Simulation summary

Calculations on the gas-phase dissociative electron attachment e⁻ + InH3(OMe2) → InH2(OMe2) + H⁻ with r2SCAN-D4//ωB97X-D3(BJ) (remark: not checked against measurements) yield an E<sub>th</sub> (thermochemical, 0 K) of 2.35 eV.

With CCSD(T)//ωB97X-D3(BJ), we obtain for the CF<sub>3</sub>CH<sub>2</sub>⁺ (rearranged) + F + 2e⁻ channel in the electron ionization of gas-phase CH<sub>2</sub>FCF<sub>3</sub> (parent molecule: 1,1,1,2-tetrafluoroethane) an E<sub>th</sub> (thermochemical, 0 K) of 13.72 eV.

Calculations on the gas-phase ion-pair formation e⁻ + TeF3 → TeF2⁺ + F⁻ + e⁻ with PBE0-D3(BJ)//ωB97X-D3(BJ) (remark: not checked against measurements) yield an E<sub>th</sub> (thermochemical, 0 K) of 9.23 eV.

With B2GP-PLYP-D3(BJ)//ωB97X-D3(BJ), we obtain for the gas-phase dissociative electron attachment e⁻ + AsH2(tBu) → AsH2⁻ + tBu (remark: not checked against measurements) an E<sub>th</sub> (thermochemical, 0 K) of 1.26 eV.

Calculations on the gas-phase dissociative ionization e⁻ + GeH2(NMe3) → GeH(NMe3) + H⁺ + 2 e⁻ with CCSD(T)//ωB97X-D3(BJ) (remark: not checked against measurements) yield an E<sub>th</sub> (thermochemical, 0 K) of 16.65 eV.

Calculations on dissociative electron capture by gaseous InF<sub>2</sub>Cl to give InFCl⁻ and atomic fluorine with CCSD(T)//ωB97X-D3(BJ) (remark: not checked against measurements) yield an E<sub>th</sub> (thermochemical, 0 K) of 1.19 eV.

Calculations on the gas-phase ion-pair formation e⁻ + TiF2(NMe2) → TiF(NMe2)⁺ + F⁻ + e⁻ with ωB97M-V//ωB97X-D3(BJ) (remark: not checked against measurements) yield an E<sub>th</sub> (thermochemical, 0 K) of 9.70 eV.

Calculations on dissociative electron ionisation of isolated Rh(CO) (products: Rh, CO⁺, 2 e⁻) with CCSD(T)//ωB97X-D3(BJ) (remark: not checked against measurements; a ground state's spin is unsure; an atom's spin-orbit lowering may be too small) yield an E<sub>th</sub> (thermochemical, 0 K) of 16.14 eV.

Calculations on the gas-phase dissociative electron attachment e⁻ + PH2(SiMe3) → PH(SiMe3) + H⁻ with CCSD(T)//ωB97X-D3(BJ) (remark: not checked against measurements) yield an E<sub>th</sub> (thermochemical, 0 K) of 2.75 eV.

With r2SCAN-D4//ωB97X-D3(BJ), we obtain for dissociative electron capture by gaseous TaHF<sub>4</sub> to give TaHF<sub>3</sub>⁻ and atomic fluorine (remark: not checked against measurements) an E<sub>th</sub> (thermochemical, 0 K) of 5.16 eV.

Calculations on the EI fragmentation CF<sub>3</sub>OCF<sub>3</sub> + e⁻ → [CF<sub>3</sub>]⁺ + CF<sub>3</sub>O + 2e⁻ (gas phase) (parent molecule: bis(trifluoromethyl) ether) with r2SCAN-D4//ωB97X-D3(BJ) yield an E<sub>th</sub> (thermochemical, 0 K) of 13.33 eV.

With ωB97M-V//ωB97X-D3(BJ), we obtain for the gas-phase ion-pair formation e⁻ + GeCl(NMe2) → GeCl⁺ + NMe2⁻ + e⁻ (remark: not checked against measurements) an E<sub>th</sub> (thermochemical, 0 K) of 10.12 eV.

With ωB97M-V//ωB97X-D3(BJ), we obtain for the gas-phase dissociative ionization e⁻ + MoFCl2 → MoCl2⁺ + F + 2 e⁻ (remark: not checked against measurements) an E<sub>th</sub> (thermochemical, 0 K) of 13.91 eV.

With B2GP-PLYP-D3(BJ)//ωB97X-D3(BJ), we obtain for the electron-attachment-induced cleavage of vapor-phase CH<sub>2</sub>FI into neutral CH<sub>2</sub>F and the atomic iodine anion (remark: not checked against measurements) an E<sub>th</sub> (thermochemical, 0 K) of -0.74 eV.

With PBE0-D3(BJ)//ωB97X-D3(BJ), we obtain for dissociative electron capture by Ga(NCO)<sub>2</sub> in the gas phase giving Ga(NCO) + NCO⁻ (remark: not checked against measurements) an E<sub>th</sub> (thermochemical, 0 K) of -1.30 eV.

Calculations on the gas-phase electron-impact dissociative ionization e + Al(CF3)Cl2 → AlCl2⁺ + CF3 + 2e with B2GP-PLYP-D3(BJ)//ωB97X-D3(BJ) (remark: not checked against measurements) yield an E<sub>th</sub> (thermochemical, 0 K) of 11.00 eV.

With CCSD(T)//ωB97X-D3(BJ), we obtain for the gas-phase dissociative ionization e⁻ + HfMe2 → HfMe⁺ + CH3 + 2 e⁻ (remark: not checked against measurements; the spin-orbit correction may lower a closed shell slightly too much) an E<sub>th</sub> (thermochemical, 0 K) of 9.51 eV.

With B2GP-PLYP-D3(BJ)//ωB97X-D3(BJ), we obtain for the capture of a free electron by vapor-phase AlH<sub>2</sub>(AsH<sub>3</sub>) with dissociation to AlH<sub>2</sub>⁻ + AsH<sub>3</sub> (remark: not checked against measurements) an E<sub>th</sub> (thermochemical, 0 K) of -0.48 eV.

With B2GP-PLYP-D3(BJ)//ωB97X-D3(BJ), we obtain for the gas-phase dissociative ionization e⁻ + TiH → Ti + H⁺ + 2 e⁻ (remark: not checked against measurements; a ground state's spin is unsure) an E<sub>th</sub> (thermochemical, 0 K) of 15.68 eV.

Calculations on the gas-phase dissociative ionization e⁻ + W(vinyl)Cl5 → WCl5 + C2H3⁺ + 2 e⁻ with B2GP-PLYP-D3(BJ)//ωB97X-D3(BJ) (remark: not checked against measurements) yield an E<sub>th</sub> (thermochemical, 0 K) of 10.19 eV.

Calculations on the gas-phase dissociative ionization e⁻ + Hf(MeCp)2Me(OMe) → Hf(MeCp)2(OMe)⁺ + CH3 + 2 e⁻ with B2GP-PLYP-D3(BJ)//ωB97X-D3(BJ) (remark: not checked against measurements) yield an E<sub>th</sub> (thermochemical, 0 K) of 8.03 eV.

With ωB97M-V//ωB97X-D3(BJ), we obtain for the gas-phase ion-pair formation e⁻ + RhMe3 → RhMe2⁺ + CH3⁻ + e⁻ (remark: not checked against measurements; a ground state's spin is unsure) an E<sub>th</sub> (thermochemical, 0 K) of 10.34 eV.

Calculations on the gas-phase dissociative ionization e⁻ + SiMe3(NH2) → SiMe2(NH2)⁺ + CH3 + 2 e⁻ with B2GP-PLYP-D3(BJ)//ωB97X-D3(BJ) (remark: not checked against measurements) yield an E<sub>th</sub> (thermochemical, 0 K) of 9.43 eV.

Calculations on the gas-phase ion-pair formation e⁻ + La(SMe)3 → La(SMe)2⁺ + SMe⁻ + e⁻ with PBE0-D3(BJ)//ωB97X-D3(BJ) (remark: not checked against measurements) yield an E<sub>th</sub> (thermochemical, 0 K) of 7.32 eV.